Calculated properties

1. amorphous In-Ga-Zn oxide (In:Ga:Zn = 4:1:1), metal with a share of the trapped electrons at an O vacancy holding one H (charge -1; with two electrons trapped on metals): LAK on r²SCAN geometries (remark: such values missed their lab check; a learned potential made the glass; most sites may ionize in a larger cell; some sites aren't minima in HSE06; some sites include a lasting rearrangement of the glass; most sites are probably less stable than at charge +1) mean abs(C_Q) of ⁷¹Ga for 9 sites with Ga as that atom 16.7 MHz, lower end of the range of unsigned ⁷¹Ga quadrupole couplings C_Q at 9 such gallium sites 9.7 MHz, largest magnitude of the ⁷¹Ga quadrupole coupling constant C_Q over 9 sites where the metal is Ga 27.0 MHz, SD (1σ) of absolute ⁷¹Ga C_Q values (9 Ga sites) 5.8 MHz
2. a-GaZnO (Ga:Zn = 2:1), metal with a share of the trapped electrons at an O vacancy (charge 0): HSE06 on r²SCAN geometries (remark: such values missed their lab check; a learned potential made the glass; some sites include a lasting rearrangement of the glass) largest magnitude of the ⁷¹Ga quadrupole coupling constant C_Q over 52 sites where the metal is Ga 41.1 MHz, SD (1σ) of absolute ⁷¹Ga C_Q values (52 Ga sites) 7.0 MHz, site-averaged size of the nuclear quadrupole coupling constant C_Q of ⁷¹Ga over 46 sites with 3 O neighbors 23.1 MHz, site-averaged size of the nuclear quadrupole coupling constant C_Q of ⁷¹Ga over 6 sites with 4 O neighbors 18.0 MHz
3. a-GaZnO (Ga:Zn = 1:2), metal atom (of those within 4 Å) whose 1s level changes most at an O vacancy (charge +2): r²SCAN (remark: such values missed their lab check; a learned potential made the glass; some sites include a lasting rearrangement of the glass) mean abs(C_Q) of ⁷¹Ga for 6 sites with Ga as that atom 41.4 MHz, lower end of the range of unsigned ⁷¹Ga quadrupole couplings C_Q at 6 such gallium sites 13.4 MHz, largest magnitude of the ⁷¹Ga quadrupole coupling constant C_Q over 6 sites where the metal is Ga 66.9 MHz, SD (1σ) of absolute ⁷¹Ga C_Q values (6 Ga sites) 26.3 MHz, site-averaged size of the nuclear quadrupole coupling constant C_Q of ⁷¹Ga over 3 sites with 3 O neighbors 65.1 MHz, site-averaged size of the nuclear quadrupole coupling constant C_Q of ⁷¹Ga over 3 sites with 4 O neighbors 17.7 MHz
4. In-Ga-Zn oxide (amorphous, 3:1:1 metal atomic ratio), nearest metal to an H on metal at an O vacancy holding one H (charge +1): HSE06 on r²SCAN geometries (remark: such values missed their lab check; a learned potential made the glass; some sites include a lasting rearrangement of the glass) mean abs(C_Q) of ⁷¹Ga for 8 sites with Ga as that atom 17.6 MHz, lower end of the range of unsigned ⁷¹Ga quadrupole couplings C_Q at 8 such gallium sites 6.8 MHz, largest magnitude of the ⁷¹Ga quadrupole coupling constant C_Q over 8 sites where the metal is Ga 33.0 MHz, SD (1σ) of absolute ⁷¹Ga C_Q values (8 Ga sites) 8.3 MHz, mean magnitude of the ⁷¹Ga quadrupole coupling constant C_Q over the 3 sites bonded to 3 O and 1 H 17.5 MHz, mean magnitude of the ⁷¹Ga quadrupole coupling constant C_Q over the 5 sites bonded to 4 O and 1 H 17.7 MHz